First-principles data

According to HSE, the (0001) facet of palladium (Pd) in R3̄m, #166 (6.8 Å film) has a D(E) averaged from about 0.2 eV below to about 0.2 eV above E_F of 1.141 states/eV per atom.
According to HSE12s, Ta₄AlSi in I422, #97 has a D(E) averaged from about 0.2 eV below to about 0.2 eV above E_F of 0.480 states/eV per atom.
According to GGA-PBEsol, the (001) facet of LaIrAl₂ in Cmcm, #63 (14.6 Å film) has a D(E) averaged from about 0.2 eV below to about 0.2 eV above E_F of 0.570 states/eV per atom.
At the GGA-PBEsol level, the (100) surface of Pd8AuIn2 in C2/m (13.4 Å film) shows a D(E) averaged from about 0.2 eV below to about 0.2 eV above E_F of 0.627 states/eV per atom.
At the HSE level, the (100) facet of BaPt₂Ga₂ in P4/nmm, #129 (6.7 Å film) (remark: doubtful) shows a D(E) averaged from about 0.2 eV below to about 0.2 eV above E_F of 0.332 states/eV per atom.
At the HSE level, the (101̄0) facet of TiNbGe in P6̄2m, #189 (11.9 Å film) shows a D(E) averaged from about 0.2 eV below to about 0.2 eV above E_F of 0.548 states/eV per atom.
According to GGA-PBEsol, the (10-10) surface of NbWMn4 in P-3m1 (4.1 Å film) (remark: doubtful) has a D(E) averaged from about 0.2 eV below to about 0.2 eV above E_F of 1.372 states/eV per atom, a spin polarization ratio near the Fermi energy of -7.05 % and a max. atomic spin moment m_s of 2.937 μB.
At the vdW-DF-C09 level, the (100) facet of ZrMnPt₂ in I4̄m2, #119 (3.9 Å film) shows a D(E) averaged from about 0.2 eV below to about 0.2 eV above E_F of 1.058 states/eV per atom, a spin polarization ratio near the Fermi energy of -34.06 % and a max. atomic spin moment m_s of 4.344 μB.
According to r²SCAN, the (001) facet of MgSc₆Ir₅ in Immm, #71 (13.7 Å film) has a D(E) averaged from about 0.2 eV below to about 0.2 eV above E_F of 0.595 states/eV per atom.
According to LDA (VWN), TiMo₂S₅Se in Cm, #8 has a D(E) averaged from about 0.2 eV below to about 0.2 eV above E_F of 0.373 states/eV per atom.
At the vdW-DF3-opt2 level, the (110) facet of Ta₈Cr in I4/mmm, #139 (13.8 Å film) shows a D(E) averaged from about 0.2 eV below to about 0.2 eV above E_F of 1.305 states/eV per atom.
According to HISS, La₅Ag₄Cu in P4/mmm, #123 has a D(E) averaged from about 0.2 eV below to about 0.2 eV above E_F of 0.620 states/eV per atom.
At the r²SCAN level, the (010) facet of TiTaW₂ in Imm2, #44 (9.0 Å film) shows a D(E) averaged from about 0.2 eV below to about 0.2 eV above E_F of 0.954 states/eV per atom.
According to PBEsol+SOC, the (100) surface of Ir2Co in C2/m (4.7 Å film) has a D(E) averaged from about 0.2 eV below to about 0.2 eV above E_F of 1.465 states/eV per atom, a max. atomic spin moment m_s of 1.300 μB and a maximum magnitude of the site-projected orbital moment of 0.053 μB.
According to WC, the (110) facet of CoCu₃Al₄ in P4/mmm, #123 (8.2 Å film) has a D(E) averaged from about 0.2 eV below to about 0.2 eV above E_F of 0.339 states/eV per atom, a spin polarization ratio near the Fermi energy of -20.44 % and a max. atomic spin moment m_s of 0.550 μB.
At the TASK level, the (111) facet of cubic zirconium trialuminide (9.4 Å film) shows a D(E) averaged from about 0.2 eV below to about 0.2 eV above E_F of 0.268 states/eV per atom.